Calculated properties

Q: What does GGA-PBEsol give for Ta4Co6RhCu (space group Cm) (at 4.5 GPa)?
A: The distance from Ta to its farthest first-shell neighbor is 2.940 angstrom and the volume change is -1.648 %.

Task: estimate the r²SCAN result for orthorhombic NbTa5IrPt (space group Pmm2).
Answer: distance from Ta to its farthest first-shell neighbor 3.164 angstrom

Task: estimate the r²SCAN result for orthorhombic Lu2TaNbO8 (space group Immm) (+2.4% [001] uniaxial strain).
Answer: distance from Ta to its farthest first-shell neighbor 2.044 angstrom and strain averaged over the two transverse directions -0.218 %

Task: estimate the r²SCAN result for B-Ta2O5 (+2.4% (001) biaxial strain).
Answer: distance from Ta to its farthest first-shell neighbor 2.190 angstrom and lattice strain perpendicular to the (001) planes -1.804 %

Q: What does GGA-PBEsol give for orthorhombic Pb2BiTaO6 (space group Amm2) (+0.5% (001) biaxial strain)?
A: The distance from Ta to its farthest first-shell neighbor is 1.921 angstrom and the lattice strain perpendicular to the (001) planes is -0.869 %.

Q: What does r²SCAN give for monoclinic TaVO5 (space group P2_1/m) (-3% [100] uniaxial strain)?
A: The distance from Ta to its farthest first-shell neighbor is 2.245 angstrom and the strain averaged over the two transverse directions is 0.434 %.

Q: What does r²SCAN give for Ti4Ta3VC8 (space group C2/m) (-2.4% uniaxial strain along [001])?
A: The distance from Ta to its farthest first-shell neighbor is 2.198 angstrom and the strain averaged over the two transverse directions is 0.522 %.

Task: estimate the GGA-PBEsol result for Ti2TaCo6Al3 (space group Pmm2) (+1.5% biaxial strain in the (001) plane).
Answer: distance from Ta to its farthest first-shell neighbor 2.775 angstrom and lattice strain perpendicular to the (001) planes -1.761 %

Q: What does r²SCAN give for Ta3NbO10 (space group Pmm2)?
A: The distance from Ta to its farthest first-shell neighbor is 2.364 angstrom.

Task: estimate the r²SCAN result for Ta2NbW3 (space group Cmmm) (+2% biaxial strain in the (001) plane).
Answer: distance from Ta to its farthest first-shell neighbor 2.864 angstrom and lattice strain perpendicular to the (001) planes -2.012 %

Task: estimate the GGA-PBE result for monoclinic Ta3Ge2Si4 (space group C2) (+2% [100] uniaxial strain).
Answer: distance from Ta to its farthest first-shell neighbor 3.297 angstrom and strain averaged over the two transverse directions -0.328 %

Task: estimate the r²SCAN result for monoclinic Ta5NbN3 (space group Cm) (-1% (001) biaxial strain).
Answer: distance from Ta to its farthest first-shell neighbor 2.157 angstrom and lattice strain perpendicular to the (001) planes 0.934 %

Task: estimate the r²SCAN result for monoclinic TiNb2TaC4 (space group P2/m) (-0.8% (010) biaxial strain).
Answer: distance from Ta to its farthest first-shell neighbor 2.211 angstrom and lattice strain perpendicular to the (010) planes 0.467 %

Task: estimate the GGA-PBEsol result for Ta2S5 (space group C2/m) (at 0.5 GPa).
Answer: distance from Ta to its farthest first-shell neighbor 2.748 angstrom and volume change -1.010 %

Task: estimate the GGA-PBE result for TaNbO5 (space group Pmn21) (+1.6% biaxial strain in the (001) plane).
Answer: distance from Ta to its farthest first-shell neighbor 2.178 angstrom and lattice strain perpendicular to the (001) planes -1.301 %

Q: What does GGA-PBEsol give for TiTaW (space group Imma) (-3.6% uniaxial strain along [001])?
A: The distance from Ta to its farthest first-shell neighbor is 3.202 angstrom and the strain averaged over the two transverse directions is 1.332 %.

Q: What does GGA-PBEsol give for monoclinic AlTaO4 (space group C2/m) (-2% (001) biaxial strain)?
A: The distance from Ta to its farthest first-shell neighbor is 2.290 angstrom and the lattice strain perpendicular to the (001) planes is 1.223 %.

Task: estimate the GGA-PBEsol result for Ta2NbSi6 (space group C222) (+1.2% uniaxial strain along [010]).
Answer: distance from Ta to its farthest first-shell neighbor 2.819 angstrom and strain averaged over the two transverse directions -0.193 %

Task: estimate the GGA-PBEsol result for ScTaH2 (space group Pmmm) (-0.75% biaxial strain in the (001) plane).
Answer: distance from Ta to its farthest first-shell neighbor 1.898 angstrom and lattice strain perpendicular to the (001) planes 0.617 %

Task: estimate the r²SCAN result for orthorhombic TiTaNbN3 (space group Imm2).
Answer: distance from Ta to its farthest first-shell neighbor 2.182 angstrom

Q: What does r²SCAN give for monoclinic TaWN2 (space group Cm) (-0.8% (001) biaxial strain)?
A: The distance from Ta to its farthest first-shell neighbor is 2.075 angstrom and the lattice strain perpendicular to the (001) planes is 0.611 %.

Q: What does GGA-PBEsol give for monoclinic Bi2TaNbO8 (space group Pm) (+3% [100] uniaxial strain)?
A: The distance from Ta to its farthest first-shell neighbor is 2.104 angstrom and the strain averaged over the two transverse directions is -0.270 %.

Q: What does GGA-PBE give for Li5TaO5 (space group C2/m) (+0.8% uniaxial strain along [100])?
A: The distance from Ta to its farthest first-shell neighbor is 2.008 angstrom and the strain averaged over the two transverse directions is -0.131 %.

Task: estimate the r²SCAN result for TaNb3As2P2 (space group Pmm2) (+2.4% uniaxial strain along [001]).
Answer: distance from Ta to its farthest first-shell neighbor 2.610 angstrom and strain averaged over the two transverse directions -0.615 %

Q: What does GGA-PBE give for M'-type YTaO4 (pressure: 10 GPa)?
A: The distance from Ta to its farthest first-shell neighbor is 2.216 angstrom and the volume change is -6.240 %.

Q: What does GGA-PBEsol give for gamma-TaNO (+2% (001) biaxial strain)?
A: The distance from Ta to its farthest first-shell neighbor is 2.391 angstrom and the lattice strain perpendicular to the (001) planes is -1.058 %.

Q: What does GGA-PBE give for orthorhombic ordered Ta0.5Nb0.5P (space group Imm2) (+2.4% (010) biaxial strain)?
A: The distance from Ta to its farthest first-shell neighbor is 2.562 angstrom and the lattice strain perpendicular to the (010) planes is -1.934 %.

Q: What does GGA-PBE give for monoclinic TaMoN2 (space group C2/m) (-2.4% [010] uniaxial strain)?
A: The distance from Ta to its farthest first-shell neighbor is 2.244 angstrom and the strain averaged over the two transverse directions is 0.642 %.

Q: What does GGA-PBE give for monoclinic Ta6CAsN4 (space group Pm) (+1% [100] uniaxial strain)?
A: The distance from Ta to its farthest first-shell neighbor is 2.494 angstrom and the strain averaged over the two transverse directions is -0.305 %.

Q: What does r²SCAN give for monoclinic ordered Ta0.5Nb0.5Al3 (space group C2/m) (+1.6% [001] uniaxial strain)?
A: The distance from Ta to its farthest first-shell neighbor is 2.907 angstrom and the strain averaged over the two transverse directions is -0.252 %.

Task: estimate the GGA-PBEsol result for orthorhombic TaNb3AsP3 (space group Pmm2) (-1.5% [100] uniaxial strain).
Answer: distance from Ta to its farthest first-shell neighbor 2.532 angstrom and strain averaged over the two transverse directions 0.496 %

Q: What does GGA-PBEsol give for orthorhombic Ta5NbC6 (space group Pmmm) (-1.5% (001) biaxial strain)?
A: The distance from Ta to its farthest first-shell neighbor is 2.220 angstrom and the lattice strain perpendicular to the (001) planes is 0.913 %.